Computed values

r2SCAN+rVV10 with HSE06 band edges predicts that cubic LiZnN(110) covered by cubic V3Ge(110) (remark: this method failed a lab check: a barrier's change between two metals on one substrate) has a Schottky barrier height for electrons of 0.72 eV and a Schottky barrier height for holes of 1.17 eV.
r2SCAN with HSE06 band edges gives Er5Si3 in contact with Si(111), with Li segregation (remark: this method failed its lab check; 4f levels left out) a Schottky barrier height for electrons of 0.17 eV and a Schottky barrier height for holes of 0.95 eV.
r2SCAN with HSE06 band edges predicts that BaGe on Si(110) has a Schottky barrier height for electrons of 0.57 eV and a Schottky barrier height for holes of 0.55 eV.
r2SCAN+rVV10 with HSE06 band edges gives the MoSi2(110)–single-layer MoSSe (S side down) interface (remark: this method failed a lab check: a barrier's change between two contacts, against spectra) a Schottky barrier height for electrons of 0.391 eV and a Schottky barrier height for holes of 1.556 eV.
r2SCAN with HSE06 band edges predicts that VB2 on Ge(001) (remark: this method failed its lab check) has a Schottky barrier height for electrons of 0.58 eV and a Schottky barrier height for holes of 0.08 eV.
r2SCAN+rVV10 with HSE06 band edges gives triclinic HfZrO4(001) [baddeleyite (001)] covered by orthorhombic Ga(001) (remark: this method failed a lab check: a barrier's change between two metals on one substrate) a Schottky barrier height for electrons of 0.98 eV and a Schottky barrier height for holes of 4.39 eV.
r2SCAN+rVV10 with HSE06 band edges gives the Bi(0001)–single-layer SnO interface (remark: this method failed a lab check: a barrier's change between two contacts, against spectra) a Schottky barrier height for electrons of 1.786 eV and a Schottky barrier height for holes of 2.202 eV.
r2SCAN with HSE06 band edges gives IrO2 on 4H-SiC(000-1) (remark: this method failed its lab check) a Schottky barrier height for electrons of 1.69 eV and a Schottky barrier height for holes of 1.44 eV. In experiments on IrO2 on SiC (4H), the Schottky barrier for electrons is 1.64 eV (298 K, as-deposited contact, zero-bias apparent barrier, I-V).
r2SCAN with hybrid band edges predicts that amorphous Ta0.9Al0.1O2.4 on a single-layer WSe2 substrate (remark: a learned potential made the glass; this method failed its lab check) has an electron tunneling barrier of 0.254 eV and a hole tunneling barrier of 3.731 eV.
r2SCAN+rVV10 with HSE06 band edges gives Rh(111) on a ThO2(110) substrate a Schottky barrier height for electrons of 3.57 eV.
r2SCAN+rVV10 with HSE06 band edges gives Na(110) on Sr-ended SrHfO3(010) (orthorhombic perovskite structure) a Schottky barrier height for electrons of 1.86 eV.
r2SCAN with hybrid band edges predicts that amorphous Ge0.7Si0.3O1.71N0.19 on 4H-SiC (remark: a learned potential made the glass; this method failed a lab check: barrier for electrons) has an electron tunneling barrier of 0.695 eV.
r2SCAN+rVV10 with HSE06 band edges gives Pm-3m TiTc(100) on F-43m CdTe(100) (remark: this method failed a lab check: a barrier's change between two metals on one substrate) a Schottky barrier height for electrons of 0.32 eV and a Schottky barrier height for holes of 0.97 eV.
r2SCAN+rVV10 with HSE06 band edges gives rhombohedral SrZrN2(10-14) covered by hexagonal Pd2Ge(10-10) (remark: this method failed a lab check: a barrier's change between two metals on one substrate) a Schottky barrier height for electrons of -0.08 eV and a Schottky barrier height for holes of 1.23 eV.
r2SCAN with hybrid band edges predicts that amorphous Ba0.9Lu0.1O1.05 on a 4H-SiC substrate (remark: a learned potential made the glass; this method failed a lab check: barrier for electrons) has an electron tunneling barrier of -0.508 eV.
r2SCAN with HSE06 band edges predicts that MoP in contact with SiGe(110) (remark: this method failed its lab check) has a Schottky barrier height for electrons of 0.43 eV and a Schottky barrier height for holes of 0.60 eV.
r2SCAN+rVV10 with HSE06 band edges gives orthorhombic InS(100) covered by cubic InTe(111) (remark: this method failed a lab check: a barrier's change between two metals on one substrate) a Schottky barrier height for electrons of 0.10 eV and a Schottky barrier height for holes of 1.79 eV.
r2SCAN with HSE06 band edges predicts that Mo2N on GaN(10-10) (remark: this method failed its lab check) has a Schottky barrier height for electrons of 0.21 eV and a Schottky barrier height for holes of 2.95 eV.
r2SCAN+rVV10 with HSE06 band edges predicts that trigonal Mg4Ta2O9(0001) covered by cubic Pt(111) (remark: this method failed a lab check: a barrier's change between two metals on one substrate) has a Schottky barrier height for electrons of 3.73 eV and a Schottky barrier height for holes of 2.15 eV.
r2SCAN with hybrid band edges predicts that amorphous Dy0.6Si0.4O1.7 on a SiGe3 substrate (remark: a learned potential made the glass; this method failed its lab check; 4f levels left out) has an electron tunneling barrier of 2.967 eV and a hole tunneling barrier of 3.135 eV.
r2SCAN with hybrid band edges gives amorphous Ta0.6Ti0.4O1.67N0.42 on GaN (remark: a learned potential made the glass; this method failed a lab check: barrier for electrons) an electron tunneling barrier of 0.686 eV.
r2SCAN with hybrid band edges predicts that amorphous Ge0.9Ti0.1O2 on GaN (remark: a learned potential made the glass; this method failed a lab check: barrier for electrons) has an electron tunneling barrier of 1.219 eV.
r2SCAN with HSE06 band edges gives Au3Cu in contact with ZnO(000-1) (remark: this method failed its lab check) a Schottky barrier height for electrons of 0.70 eV and a Schottky barrier height for holes of 1.79 eV.
r2SCAN+rVV10 with HSE06 band edges gives the Td-MoTe2–single-layer ZrS2 interface (remark: this method failed a lab check: a barrier's change between two contacts, against spectra) a Schottky barrier height for electrons of 0.268 eV and a Schottky barrier height for holes of 1.718 eV.